DFT results

| Compound | Symmetry | Case | Functional | Result |
|---|---|---|---|---|
| Nb$_{6}$InSn | Pm$\bar{3}$, cubic | +2% axial strain along [001] at fixed cross-section | HSE06 hybrid DFT | density of states within about 0.2 eV of the Fermi level 1.075 states/eV per atom |
| Nb$_{4}$C$_{3}$N | P4/mmm, tetragonal | at the lattice parameters of Hf$_{4}$C$_{3}$N | HSE12 | density of states within about 0.2 eV of the Fermi level 0.350 states/eV per atom |
| TaNbMn | Imma, orthorhombic | - | PBEsol+SOC | density of states within about 0.2 eV of the Fermi level 0.940 states/eV per atom; largest spin moment on one atom 0.810 μB; largest orbital moment on one atom, in size 0.026 μB |
| In$_{3}$Ga$_{2}$P$_{3}$Bi$_{2}$ | R3m, rhombohedral | - | DFT-LDA | density of states within about 0.2 eV of the Fermi level 0.214 states/eV per atom |
| ordered Hf$_{0.5}$Ti$_{0.5}$SeTe | P2/m, monoclinic | - | optB88-vdW | density of states within about 0.2 eV of the Fermi level 0.282 states/eV per atom |
| LaNi$_{2}$P$_{2}$ | I4/mmm, tetragonal | +2% biaxial strain parallel to (001) | HSEsol+SOC | density of states within about 0.2 eV of the Fermi level 0.293 states/eV per atom |
| BaPtAu4 | Cmmm | at 4 GPa | DFT (PBEsol) | density of states within about 0.2 eV of the Fermi level 0.277 states/eV per atom |
| Pd4Mo | R-3m | - | SCAN+rVV10 | density of states within about 0.2 eV of the Fermi level 0.668 states/eV per atom |
| HfTa$_{3}$Rh$_{4}$ | Cm, monoclinic | -0.8% biaxial strain parallel to (001) | vdW-DF3-opt2 | density of states within about 0.2 eV of the Fermi level 0.759 states/eV per atom |
| MoN (molybdenum mononitride) | P6$_{3}$/mmc, hexagonal | +1% axial strain along [0001] at fixed cross-section | HSE06 hybrid DFT | density of states within about 0.2 eV of the Fermi level 0.278 states/eV per atom; energy relative to the unstrained cell 2.421 meV/atom; uniaxial stress, positive in tension 8.090 GPa |
| Rh$_{5}$Cu | P4/mmm, tetragonal | - | WC | density of states within about 0.2 eV of the Fermi level 1.333 states/eV per atom |
| Mo2Ge | P4/nmm | - | DFT-LDA | density of states within about 0.2 eV of the Fermi level 0.825 states/eV per atom |
| Ag$_{3}$Al | Pm$\bar{3}$m, cubic | - | r2SCAN meta-GGA | density of states within about 0.2 eV of the Fermi level 0.282 states/eV per atom; mean Fermi velocity 12.37 10⁵ m/s; Drude plasma energy (mean over directions) 8.535 eV; resistivity times mean free path, ρλ (mean over directions) 8.852 10⁻¹⁶ Ω m² |
| TaSe2 | R-3m | - | HSE06+D3(BJ) | density of states within about 0.2 eV of the Fermi level 0.410 states/eV per atom; mean Fermi velocity 6.561 10⁵ m/s |
| NbRuPdCu | Pmmm, orthorhombic | at the lattice parameters of NbRuNiCu | AM05 | density of states within about 0.2 eV of the Fermi level 0.265 states/eV per atom; mean Fermi velocity 4.629 10⁵ m/s |
| Zr$_{2}$GaC MAX phase | - | - | r2SCAN meta-GGA | density of states within about 0.2 eV of the Fermi level 0.321 states/eV per atom; energy relative to the R3m structure -32.17 meV/atom |